Q: What does DFT (r2SCAN) give for the (104) face of Li3Zn2Be8B3O16 (P-4) (remark: may be polar)?
A: The surface formation energy is 1.32 J m-2.